Computed values

CaZrPb2Si2 [Imm2]
functional: TPSS
remark: doubtful: it includes the strain energy of another functional's geometry
E_f: -0.05 eV per atom

STeZn2 [P3m1, trigonal]
functional: revPBE
hole effective mass mh* harmonically averaged over directions: 0.267 mₑ

GaIn2Sb3 [Imm2, orthorhombic], +3.6% strain applied along the [100] axis
functional: GGA-PBEsol
unit-cell parameter a: 4.684 Å
cell length b: 13.53 Å
unit cell dimension c: 6.248 Å
mass density: 5.573 g/cm³
average nearest-neighbour interatomic distance: 2.720 Å
distance from gallium to the closest atom in its first coordination shell: 2.649 Å

Ga4P3Sb [P-43m, cubic], keeping the Al4SbP3 lattice
functional: GGA-PBEsol
Hill-averaged Poisson ratio: 0.232
polycrystalline longitudinal elastic wave velocity vl: 5.288 km/s
polycrystalline shear wave velocity: 3.122 km/s
Debye temperature from elastic wave velocities: 365.5 K

CoGa [Pm-3m], on the lattice of RuGa
functional: r2SCAN meta-GGA
magnetization M: 0.37 μ_B/atom

cuprous selenide (Cu2Se) [Pn-3m, cubic]
functional: GW (G₀W₀@PBE)
computed bandgap energy: 2.26 eV
experimental value: Cu2Se (phase not stated): band gap = 1.2 eV (possibly direct)

BaO6SrZr2 [P4/mmm, tetragonal], pressurized to 1.5 GPa
functional: rSCAN
computed minimum direct band gap: 3.860 eV

LuS4V [I41/amd, tetragonal], -1% strain applied along the [110] axis
functional: PET-OMat-S+D3(BJ) (machine-learned potential)
average volume per atom: 22.5 A^3/atom

MoSSe, sheet, biaxial strain ε∥ = -3%
functional: HSE06@PBE
E_vac − E_VBM: 5.58 eV

gallium antimonate (GaSbO4) [P3121, trigonal]
functional: SevenNet-0 (machine-learned potential)
K0: 25 GPa

CuCrO2 [C2/m], +1% biaxial strain in the (001) plane, other dimensions held
functional: HSE06 hybrid DFT
magnetization M: 0.00 μ_B/atom

AlAsLuMn2 [I4mm, tetragonal]
functional: GGA-PBEsol
average volume per atom: 15.8 A^3/atom